First-principles data

Compound	Space group	Functional	Result
zircon-type ScPO4	I41/amd	r²SCAN	m*_DOS (electrons) 18 mₑ; Nc at 300 K 1.8e+21 cm⁻³; gap to the next-higher conduction band 0.00 eV; effective hole mass 2.6 mₑ; mdh* 3.7 mₑ; NV (300 K) 1.8e+20 cm⁻³
PaLi2O3	Cmmm, #65	r²SCAN	m*_DOS (electrons) 0.63 mₑ; Nc at 300 K 1.3e+19 cm⁻³; CB1–CB2 separation within the CBM spin channel 0.54 eV; effective hole mass 31 mₑ; mdh* 28 mₑ; NV (300 K) 3.7e+21 cm⁻³
As2O2Cl6	P2_1/c, #14	r2SCAN+rVV10	m*_DOS (electrons) 1.1 mₑ; Nc at 300 K 2.9e+19 cm⁻³; gap to the next-higher conduction band 0.21 eV; effective hole mass 13 mₑ; mdh* 20 mₑ; NV (300 K) 2.3e+21 cm⁻³
GaPaF6	Fm-3m	r²SCAN	m*_DOS (electrons) 43 mₑ; Nc at 300 K 7.1e+21 cm⁻³; gap to the next-higher conduction band 0.56 eV; effective hole mass 2.7 mₑ; mdh* 6.1 mₑ; NV (300 K) 3.7e+20 cm⁻³
LiCoCrO4	C2/c	r2SCAN+U	m*_DOS (electrons) 4.6 mₑ; Nc at 300 K 2.4e+20 cm⁻³; CB1–CB2 separation within the CBM spin channel 0.00 eV; effective hole mass 5.8 mₑ; mdh* 6.2 mₑ; NV (300 K) 3.9e+20 cm⁻³
ordered Rb1.5K0.5FeO4	P-3m1, #164	r2SCAN+U	m*_DOS (electrons) 13 mₑ; Nc at 300 K 1.1e+21 cm⁻³; CB1–CB2 separation within the CBM spin channel 0.05 eV; effective hole mass 14 mₑ; mdh* 16 mₑ; NV (300 K) 1.6e+21 cm⁻³
ScSr2SbO6	C2/m, #12	r²SCAN	m*_DOS (electrons) 0.61 mₑ; Nc at 300 K 1.2e+19 cm⁻³; gap to the next-higher conduction band 1.21 eV; effective hole mass 1.9 mₑ; mdh* 5.1 mₑ; NV (300 K) 2.9e+20 cm⁻³
LiNa2AsSe4	I-4, #82	r2SCAN+rVV10	m*_DOS (electrons) 0.73 mₑ; Nc at 300 K 1.6e+19 cm⁻³; gap to the next-higher conduction band 2.46 eV; effective hole mass 1.2 mₑ; mdh* 2.0 mₑ; NV (300 K) 7.2e+19 cm⁻³
Co3Rb8O8	C2/m, #12	r2SCAN+U	m*_DOS (electrons) 11 mₑ; Nc at 300 K 8.9e+20 cm⁻³; CB1–CB2 separation within the CBM spin channel 0.23 eV; ΔE from CBM to opposite-spin CBM 0.35 eV; effective hole mass 22 mₑ; mdh* 16 mₑ
C19H13N	C2/c	r2SCAN+rVV10	m*_DOS (electrons) 5.8 mₑ; Nc at 300 K 3.5e+20 cm⁻³; gap to the next-higher conduction band 0.00 eV; effective hole mass 6.8 mₑ; mdh* 6.7 mₑ; NV (300 K) 4.3e+20 cm⁻³
Ba2MnZrSe5	Cmc21	r2SCAN+rVV10	m*_DOS (electrons) 0.98 mₑ; Nc at 300 K 2.4e+19 cm⁻³; CB1–CB2 separation within the CBM spin channel 0.17 eV; effective hole mass 3.8 mₑ; mdh* 4.3 mₑ; NV (300 K) 2.2e+20 cm⁻³
PuRhBaO6	P-31c, #163	r²SCAN	m*_DOS (electrons) 12 mₑ; Nc at 300 K 1e+21 cm⁻³; CB1–CB2 separation within the CBM spin channel 0.03 eV; effective hole mass 3.4 mₑ; mdh* 5.7 mₑ; NV (300 K) 3.4e+20 cm⁻³